Crystal, Case, Functional, Remark, Result
the reaction AlH3(N(CH3)3)* → AlH3* + N(CH3)3* on Rh(111) precovered with 1.3 hfac per nm², "1.57 nm² cell, hfac: hexafluoroacetylacetonate", harmonic transition-state theory on optB88-vdW//rev-vdW-DF2, "the same calculation in rev-vdW-DF2 missed its lab check on clean surfaces' barriers; it may split as it lands; only an estimate, as no saddle converged; may be too fast, as any rise to the separated fragments isn't counted", "200 °C forward rate constant, log10(k/s⁻¹) -13.3; 300 °C forward rate constant, log10(k/s⁻¹) -8.4; 400 °C forward rate constant, log10(k/s⁻¹) -5.0"
reaction Ni(CH2CHCH2)(Cp)* + H* → Ni(CH2CHCH2)* + CpH* on Ni-terminated δ-Ni2Si(100) (axes b < a < c) precovered with 7.6 H per nm², surface cell area 1.05 nm², harmonic transition-state theory on optB88-vdW//rev-vdW-DF2, "the same calculation in rev-vdW-DF2 missed its lab check on clean surfaces' barriers; the layer rearranges into a higher form than its reference, and a lower one may exist; an adsorbate's ring lies on the surface, and has nearly left its metal; the barrier may be too low, as DFT didn't follow the whole path; DFT didn't follow the whole path; may be too fast, as any rise to the separated fragments isn't counted", "log10(kf/s⁻¹) at 200 °C, per site at unit coverages 7.1; log10(kf/s⁻¹) at 300 °C, per site at unit coverages 8.1; log10(kf/s⁻¹) at 400 °C, per site at unit coverages 8.8"